Computed values

Within transition-state theory on r²SCAN+rVV10, the reaction HfCp(NMe2)3 → C11H22HfN3* + H* (by C-H scission; HfCp(NMe2)3 = (cyclopentadienyl)tris(dimethylamido)hafnium) at a full inhibitor layer of CF3COOH (bound by CF3COOH → C2O2F3* + ½ H2; 6.3 per nm²), less one molecule per cell, on clean ruthenium (0001) surface (at a gas pressure of 10 Pa, in a 1.57 nm² simulation cell) (remark: not checked against measurements; a product has no bond to the surface, and might desorb; the adsorbed precursor is ionized, so this holds only at about one per cell; with estimated vibrations) is found to have a log10 of the net rate per site in s⁻¹ at 150 °C, for this reaction in the absence of competing ones of -10.8, a log10 of the net rate per site in s⁻¹ at 250 °C, for this reaction in the absence of competing ones of -10.1 and a log10 of the net rate per site in s⁻¹ at 350 °C, for this reaction in the absence of competing ones of -9.5.
The reaction Ca* + 2 F* + NH3(g) → Ca vacancy + CaF2(NH3)(g) at a top Ca atom (originally bonded to 7 F) on CaF2(111) (1.52 nm² cell) was studied in rev-vdW-DF2//r²SCAN+rVV10 (remark: not checked against measurements), where its overall reaction energy, normalized per atom removed equals 5.02 eV.
Rh(CH2CHCH2)(CO)2(ads) → Rh(CH2CHCH2)(CO)(ads) + CO(ads) on Rh(111) was studied in rev-vdW-DF2 (remark: this method missed its lab check), where its intrinsic activation energy of the surface step, from the adsorbed reactant equals 0.25 eV and its apparent activation energy relative to the gas-phase reactant equals -3.01 eV.
Within ωB97M-V/SMD//B3LYP-D4, the aqueous cleavage of the Si-O bond of SiF2-O in the ring SiF2O(SiH2O)4 (a cluster model of SiO2) by water (3 further explicit waters, in pure water, associative path) (remark: this method missed its lab check) is found to have a maximum Gibbs energy rise from the reactants or any minimum to a later transition state at 25 °C of 41.0 kJ mol⁻¹ and a base-10 logarithm of the per-bond Eyring rate (s⁻¹) in neat water at 25 °C of 5.6.
SiMe3Cl adsorbed on bare bixbyite Y2O3(111) (coverage 0.52 per nm², reacted: split into SiC3H9 (on O and Y) and Cl (on Y), 1 Si-Cl bond opened) was studied in r²SCAN+rVV10 (remark: not checked against measurements; other products may be lower), where its reaction energy for chemisorption from the gas, with reaction at the surface (negative = exothermic) equals -3.74 eV.
Within DFT (r2SCAN), Cu [Fm-3m, cubic] (under (001)[110] shear, all other stress components relaxed) is found to have a separation of the neighboring copper atoms pulled apart most when sheared to 0% strain of 2.527 Å, a separation of the neighboring copper atoms pulled apart most when sheared to 1.4% strain of 2.540 Å, a separation of the neighboring copper atoms pulled apart most when sheared to 3.5% strain of 2.562 Å, a separation of the neighboring copper atoms pulled apart most when sheared to 7% strain of 2.603 Å, a separation of the neighboring copper atoms pulled apart most when sheared to 10.5% strain of 2.648 Å and a separation of the neighboring copper atoms pulled apart most when sheared to 14% strain of 2.696 Å.
Within CCSD(T)//ωB97X-D3(BJ), the reaction Ir(CO)(PF3)(g) + e⁻ → Ir(PF3)⁻(g) + CO(g) (remark: not checked against measurements; includes a large, rough spin-orbit shift; a ground state's spin is unsure) is found to have a minimum energy thermochemically required for the reaction at 0 K of 0.44 eV.
Within rev-vdW-DF2, CoCp2 adsorbed on Co/Si-terminated CoSi(100) is found to have a nearest-neighbour C_ads–Co_surf distance of 2.21 Å, a largest Co-C bond length inside the adsorbate of 2.17 Å and a longest carbon-carbon bond length in the adsorbate of 1.47 Å.